## Fm-3m RbF(100) on I-4 ZnIn2Te4(100)
r2SCAN+rVV10 results
work of separation (WoS): 0.124 J/m2
shortest interfacial contact distance: 2.90 Å
interface dipole Δ: -0.506 eV

## cubic CaTe(100) deposited on cubic Ca$_{4}$Al$_{6}$O$_{13}$(100)
r2SCAN+rVV10 results
work of separation (WoS): 0.998 J/m2
shortest interfacial contact distance: 2.19 Å
interface dipole Δ: 2.39 eV

## Im-3m Li(110) on P42/mnm RuO2(110), fit 2
r2SCAN+rVV10 results
work of separation (WoS): 3.53 J/m2
shortest interfacial contact distance: 1.77 Å
Φ(film) − Φ(substrate): -2.11 eV

## Fm-3m GeTe(100) on P21/c NdS2(100)
r2SCAN+rVV10 results
work of separation (WoS): 0.946 J/m2
shortest interfacial contact distance: 2.58 Å
interface dipole Δ: -0.752 eV

## cubic Ag(111) deposited on monoclinic Cu$_{2}$GeS$_{3}$(010)
r2SCAN+rVV10 results
remark: this method failed a lab check: work of separation
work of separation (WoS): 1.22 J/m2

## rhombohedral Sb$_{2}$Te$_{3}$(0001) deposited on hexagonal MoS$_{2}$(0001)
r2SCAN+rVV10 results
work of separation (WoS): 0.283 J/m2
shortest interfacial contact distance: 3.57 Å
interface dipole Δ: -0.149 eV

## Cr(110) bonded to TiO2-ended SrTiO$_{3}$(001) (cubic perovskite type)
r2SCAN+rVV10 results
remark: this method failed a lab check: a work of adhesion's change between two substrates
interfacial cleavage energy: 1.91 J/m2
adhesion energy W$_{ad}$ (capped at twice the metal's surface energy): 1.91 J/m2
equilibrium wetting angle θ$_{eq}$: 113 °

## hexagonal La(0001) deposited on cubic LaP(100)
r2SCAN+rVV10 results
remark: this method failed a lab check: work of separation
work of separation (WoS): 1.49 J/m2

## hexagonal TaB$_{2}$(10$\bar{1}$1) deposited on cubic Cu$_{2}$O(110)
r2SCAN+rVV10 results
remark: this method failed a lab check: work of separation
work of separation (WoS): 1.82 J/m2

## P-62m SrP(10-10) on I-42d CuInSe2(110)
r2SCAN+rVV10 results
work of separation (WoS): 1.31 J/m2
shortest interfacial contact distance: 2.27 Å
interface dipole Δ: -1.90 eV

## cubic Ag$_{3}$PO$_{4}$(110) deposited on cubic TiPtSn(110)
r2SCAN+rVV10 results
work of separation (WoS): 2.22 J/m2
shortest interfacial contact distance: 1.87 Å
interface dipole Δ: 0.737 eV

## Cu(001) bonded to Ta$_{2}$C(01$\bar{1}$1) (anti-CdI2 type)
r2SCAN+rVV10 results
interfacial cleavage energy: 3.41 J/m2
adhesion energy W$_{ad}$ (capped at twice the metal's surface energy): 3.41 J/m2
equilibrium wetting angle θ$_{eq}$: 46.4 °
interfacial separation: 1.99 Å

## Au(111) bonded to ZrO$_{2}$(110) (polar orthorhombic hafnia structure)
r2SCAN+rVV10 results
remark: this method failed a lab check: a work of adhesion's change between two substrates
interfacial cleavage energy: 1.00 J/m2
adhesion energy W$_{ad}$ (capped at twice the metal's surface energy): 0.996 J/m2
equilibrium wetting angle θ$_{eq}$: 101 °

## hexagonal WN(0001) deposited on trigonal CaMg$_{2}$Sb$_{2}$(0001), fit 2
r2SCAN+rVV10 results
remark: this method failed a lab check: work of separation
work of separation (WoS): 2.28 J/m2

## Im-3m Na(110) on P21212 Pd7Se4(100)
r2SCAN+rVV10 results
work of separation (WoS): 1.67 J/m2
shortest interfacial contact distance: 2.66 Å
Φ(film) − Φ(substrate): -2.05 eV

## orthorhombic TlF(001) deposited on rhombohedral MgAl$_{2}$Se$_{4}$(0001)
r2SCAN+rVV10 results
work of separation (WoS): 0.228 J/m2
shortest interfacial contact distance: 3.57 Å
interface dipole Δ: 0.0563 eV